Computed values

PBEsol run on As2Ga4NSb(100) slab (#121), 11.0 Å film finished: surface energy σ = 0.9 J m⁻²